formula	method	remark	result
protonolysis reaction ZrCl₄(g) + N₂H₄(g) → Zr(NH₂NH)Cl₃(g) + HCl(g)	transition-state theory with Eckart tunneling on PBE0-D3(BJ)//ωB97X-D3(BJ)	the same calculation in ωB97M-V missed its lab check on rates	decadic logarithm of the reaction rate constant in cm³ per molecule per second at 100 °C in the high-pressure limit -16.2; decadic logarithm of the reaction rate constant in cm³ per molecule per second at 200 °C in the high-pressure limit -15.6; decadic logarithm of the reaction rate constant in cm³ per molecule per second at 300 °C in the high-pressure limit -15.1; decadic logarithm of the reaction rate constant in cm³ per molecule per second at 400 °C in the high-pressure limit -14.7
Ru(0001): cyclo[C(CHC)CCHCHCH]* → cyclo[C(CHC)CCCHCH]* + H*	optB88-vdW//rev-vdW-DF2	not checked against measurements	energy change of the surface reaction, each species adsorbed on its own 0.09 eV